Computed values

YZrHCl (R3m), bismuth-on-yttrium substitution, 1 in 7 / DFT-r2SCAN / substitution energy: -1.1 eV
HfCrAs (P31m), molybdenum-on-chromium substitution, 1 in 9 / SevenNet-0 (machine-learned potential) / substitution energy: -0.2 eV
YbNi₂B₂C (I4/mmm), phosphorus-on-carbon substitution, 1 in 5 / DFT-r2SCAN / substitution energy: 1.2 eV
Ti₅PtZn₂ (C2/m), gallium-on-zinc substitution, 1 in 8 / PET-OMAD-S (machine-learned potential) / substitution energy: -0.7 eV
CoPdZn₆ (P4/mmm), platinum-on-palladium substitution, 1 in 4 / r2SCAN+rVV10 / substitution energy: -0.5 eV
Ba₂ZrTiO₆ (P4mm), tantalum-on-zirconium substitution, 1 in 4 / DFT-r2SCAN / substitution energy: 1.9 eV
Hf₅NbN₆ (P6̄m2), carbon-on-nitrogen substitution (site 3 of 3), 1 in 24 / DFT-r2SCAN / substitution energy: 1.2 eV
Ba₂ScZrO₆ (Fm3̄m), hafnium-on-zirconium substitution, 1 in 4 / DFT-PBEsol / substitution energy: -0.2 eV
scheelite-type ScVO₄ (I4₁/a), ruthenium-on-scandium substitution, 1 in 10 / DFT-PBEsol / substitution energy: 8.8 eV
Ac₂PH₂Br (P3̄m1), tellurium-on-bromine substitution, 1 in 4 / DFT-PBEsol / substitution energy: 1.9 eV
Sc6In2O (Fm-3m), Cd substituting for In, 1 in 8 / DFT-HSE06 / substitution energy: 0.6 eV
Ca₂SnO₄ (Pbam), arsenic-on-tin substitution, 1 in 4 / r2SCAN+SOC (remark: doubtful: it includes the strain energy of another functional's geometry) / substitution energy: 3.1 eV
RbZn4P3 (R-3m), Sb substituting for P (4-fold site), 1 in 12 / DFT-PBEsol / substitution energy: 1.0 eV
cubic BaZrO₃, calcium-on-barium substitution, 1 in 7 / DFT-r2SCAN / substitution energy: 0.9 eV
Ba₆Mg₇ (R3̄m), indium-on-magnesium substitution (3-fold site), 1 in 14 / DFT-r2SCAN / substitution energy: -0.9 eV
MgCrO₄ (C2/m), phosphorus-on-oxygen substitution (site 3 of 5), 1 in 32 / r2SCAN+rVV10 / substitution energy: 4.1 eV